With rev-vdW-DF2, we obtain for rhombohedral Ge₂S₃H₂ (space group R-3, #148) (biaxially strained by -1.5% in the (0001) plane) a strain energy E_s of 0.711 meV atom⁻¹ and an average in-plane stress (σ_xx + σ_yy)/2 (tensile > 0) of -0.284 GPa.
With r2SCAN, we obtain for tetragonal TiSiO₄ (space group I4₁/a, #88) (uniaxially strained by +3% along [110]) a strain energy E_s of 7.736 meV atom⁻¹ and an applied uniaxial stress (σ > 0 for tension) of 9.434 GPa.